Q: What does BEEF-vdW give for PtCu2Ag3 (space group Cm) (remark: doubtful: it includes the strain energy of another functional's geometry)?
A: The energy of mixing from PtCu5 and PtAg5 in the C2/m structure is 59.57 meV/atom.